{"formula": "SiPh(OMe)3 adsorbed on Mo(110), with half a layer of O in threefold hollows (2×1)", "case": "coverage 0.55 per nm², intact", "xc": "r²SCAN+rVV10", "d_min(O_ads-Mo_surf) [Å]": 2.41, "largest change in Si–O bond distance upon adsorption [Å]": 0.048, "largest change in C–O bond distance upon adsorption [Å]": 0.040, "largest change in Si–C bond distance upon adsorption [Å]": -0.011}